{"compound": "AgGaHgS2Se2Zn", "space_group": "#8", "method": "DFT-PBEsol", "crystallographic density Dx [g/cm³]": 5.949, "mean nearest-neighbor separation [Å]": 2.381, "unit-cell parameter a [Å]": 14.95, "lattice parameter b [Å]": 3.981, "cell parameter along the c axis [Å]": 7.073, "interaxial angle β in the conventional cell [deg]": 118.0}
{"compound": "AgCu2Pd3Ta2", "space_group": "#139", "method": "MACE-MPA-0 (machine-learned potential)", "mean atomic volume [Å3/atom]": 15.4}
{"compound": "Cl9Nb2S4Tl5", "space_group": "#71", "system": "mercury at the thallium position (6-fold site), site fraction 1/10", "method": "DFT-PBEsol", "substitution energy E_sub [eV]": 1.68}
{"compound": "GaNi6Zn8", "space_group": "#148", "system": "(0001) face, 9.7 Å thin film", "method": "SOGGA", "work function [eV]": 4.15}
{"compound": "Ag2ZnSnS4", "space_group": "I-42m", "system": "Nb substituting for Sn, 1 in 4", "method": "DFT-PBEsol", "remark": "doubtful: the moment doesn't fit the electron count, so bands are partly filled on this k-mesh", "theoretical largest gap near EF [eV]": 0.446, "theoretical gap between the highest occupied and lowest unoccupied levels [eV]": 0.000}
{"compound": "In3La3RhSn2", "space_group": "#189", "method": "rev-vdW-DF2", "theoretical band-gap energy [eV]": 0.00}
{"compound": "Pd2SnTi", "system": "(110)-oriented slab, ~9 Å thick, outermost Pd replaced by Ni", "method": "hybrid DFT (HSE06)", "theoretical band-gap energy [eV]": 0.00}
{"compound": "ordered Ta0.5Nb0.5W", "space_group": "#225", "system": "(110) face, 9.1 Å thin film", "method": "DFT-PBEsol", "density of states within about 0.2 eV of the Fermi energy [states/eV per atom]": 0.867}
{"compound": "Cd4Se5TeZn2", "space_group": "#8", "method": "hybrid DFT (HSE06)", "mean atomic volume [Å3/atom]": 28.0}
{"compound": "Al2B2GaN5", "space_group": "#44", "system": "(010) face, 7.1 Å thin film", "method": "DFT (r2SCAN)", "electron affinity (EA) [eV]": 2.12}
{"compound": "Al2CN2Ti5", "space_group": "#166", "system": "neutral antisite nitrogen on the carbon sublattice, 40-atom supercell, referenced to the pure elements", "method": "PET-OMat-S (machine-learned potential)", "defect formation energy [eV]": -2.02}
{"compound": "Mg2MnS8Sc3", "space_group": "#166", "system": "sodium at the magnesium position, site fraction 1/4", "method": "DFT-PBEsol", "substitution energy E_sub [eV]": 1.14}
{"compound": "Se2Te5Zn7", "space_group": "#8", "method": "r2SCAN+D4", "theoretical largest gap near EF [eV]": 1.080, "theoretical gap between the highest occupied and lowest unoccupied levels [eV]": 1.080}
{"compound": "kesterite Cu2S4SnZn", "system": "bismuth at the zinc position, site fraction 1/4", "method": "DFT (r2SCAN)", "unit-cell parameter a [Å]": 5.480, "cell parameter along the c axis [Å]": 11.02, "⟨d⟩ from the doped site to its 4 NNs [Å]": 2.689, "per-atom volume change ΔV/V0 [%]": 4.370}
{"compound": "Fe5Ga", "space_group": "#12", "method": "MACE-MPA-0 (machine-learned potential)", "ΘD (elastic) [K]": 454.3}
{"compound": "AgAlCu2Ni", "space_group": "#6", "method": "DFT (r2SCAN)", "density of states within about 0.4 eV of the Fermi energy [states/eV per atom]": 0.542, "spin polarization around the Fermi energy [%]": -32.31, "maximum atom-resolved spin moment [μ_B]": 0.460, "mixing energy relative to NiCu3Al and NiAg3Al in the R3m structure [meV/atom]": 49.61}